* ordered GaP0.5As0.5 (P3m1): LDA m_e* 0.10 m₀
* ZrO2 (P42/nmc), +3.6% uniaxial strain along [110]: LDA E_strain 18.92 meV atom⁻¹, tension-positive uniaxial stress 15.61 GPa
* TiZrBa2O6 (P4/mmm), under +3.6% shear between [100] and [001]: optB88-vdW (remark: doubtful) m_e* 0.71 m₀
* Ca2ScTaO6 (P4/mmm): PBEsol calculated density 5.212 g/cm³, mean NN distance 2.102 Å, lattice parameter a 3.987 Å, unit-cell edge length c 8.060 Å, mean Ca-site bond distance (CN = 12) 2.846 Å